Computed values

Crystal & Space group & Case & Theory & Remark & Result \\
\hline
CuSnO$_{2}$ & P4mm, tetragonal & - & PBE+D3 & - & density of states within about 0.2 eV of the Fermi level 0.428 states/eV per atom; mean Fermi velocity 3.437 10⁵ m/s \\
AuSn$_{2}$ & Fm$\bar{3}$m, cubic & - & revPBE & - & density of states within about 0.2 eV of the Fermi level 0.578 states/eV per atom \\
rock-salt InN & Fm-3m & - & WC & doubtful & density of states within about 0.2 eV of the Fermi level 0.011 states/eV per atom \\
Hf2VRh & P4/mmm & - & r2SCAN & - & density of states within about 0.2 eV of the Fermi level 0.959 states/eV per atom; mean Fermi velocity 3.418 10⁵ m/s \\
Ba$_{3}$Al$_{2}$Sn$_{2}$ & Immm, orthorhombic & - & LDA (VWN) & - & density of states within about 0.2 eV of the Fermi level 0.391 states/eV per atom \\
L12 Fe3Pd & Pm-3m & - & PBEsol & - & density of states within about 0.2 eV of the Fermi level 1.073 states/eV per atom; spin polarisation near the Fermi level -70.96 %; shear modulus (Hill average) 39.96 GPa; Young's modulus (Hill average) 111.8 GPa; elastic constant C11 202.9 GPa; elastic constant C12 174.6 GPa \\
YNi$_{2}$B$_{2}$C & I4/mmm, tetragonal & at 15 GPa & PBE & - & density of states within about 0.2 eV of the Fermi level 0.458 states/eV per atom \\
BaPb & Cmcm, orthorhombic & -0.8% biaxial strain in the (001) plane & PBE & - & density of states within about 0.2 eV of the Fermi level 0.413 states/eV per atom \\
HfTaSe$_{4}$ & - & two-dimensional structure, +2% uniaxial strain in its plane, at right angles to a shortest lattice vector, other dimensions held & PBE & - & density of states within about 0.2 eV of the Fermi level 0.383 states/eV per atom; energy relative to the unstrained cell 3.457 meV/atom; uniaxial stress, positive in tension 1.448 N/m \\
LiMg$_{2}$ & P$\bar{3}$m1, trigonal & - & PBE+D3 & - & density of states within about 0.2 eV of the Fermi level 0.437 states/eV per atom \\
TiCoCuAg & P4mm, tetragonal & - & PBE & - & density of states within about 0.2 eV of the Fermi level 0.894 states/eV per atom \\
Nb2SnMoS8 & - & sheet & GFN1-xTB (tight binding) & - & density of states within about 0.2 eV of the Fermi level 0.614 states/eV per atom \\